Computed values

Formula	Case	Functional	Remark	E<sub>b</sub> (positive if bound) vs. interstitial H 4.7 Å into amorphous InGaZnO<sub>4</sub>, E<sub>F</sub> at the valence band maximum of amorphous InGaZnO<sub>4</sub> [eV]	Binding energy versus interstitial H 4.7 Å into amorphous InGaZnO<sub>4</sub>, positive if bound, E<sub>F</sub> at the center of the a-InGaZnO<sub>4</sub> band gap [eV]	Binding energy of H relative to interstitial H at 4.7 Å into the amorphous InGaZnO<sub>4</sub>, positive for bound, E<sub>F</sub> at the a-InGaZnO<sub>4</sub> CBM [eV]
V_O with added H near the a-Al<sub>2</sub>O<sub>3</sub>/a-InGaZnO<sub>4</sub> interface	6.6 Å into the amorphous InGaZnO4 from interface 2	r²SCAN	one site in one model; a lower structure may be missing; the passivant doesn't stay bonded at the defect; includes a wider rearrangement of the stack; not checked against measurements	-0.34	-0.34	-0.34